At the RPBE level, Ti4CN3 in Pm-3m shows a bulk modulus of 259 GPa.
According to PBEsol, Ge4TeS3Se4 in P3m1 has a volume of 22.2 Å³/atom.